Simulation summary

r2SCAN+rVV10 with HSE06 band edges gives the Rh(111)/BaCO3(100) contact (remark: this method failed a lab check: a barrier's change between two metals on one substrate) an electron barrier of 3.27 eV and a hole barrier of 2.99 eV.
r2SCAN+rVV10 with HSE06 band edges gives the BaHfN2(001)/InP(100) heterointerface a valence offset (film less substrate) of -0.888 eV and a conduction offset (film less substrate) of -0.128 eV.